Crystal  Space group  Theory  Cell volume per atom [Å3/atom]
SnAu10Ba  #47  r2SCAN  21.4
AlNiBa  #198  r2SCAN  25.4